Calculated properties

compound  functional  remark  shortest adsorbate-surface Ru-Ru bond length [Å]  shortest O–Ru bond length between adsorbate and surface [Å]  d_max(Ru-O) within the adsorbate [Å]  O-H bond length of the adsorbed species [Å]
RuO3(OH) adsorbed on Ru(0001)  rev-vdW-DF2  some starts fell apart, so it may be short-lived  2.48  2.00  2.08  0.98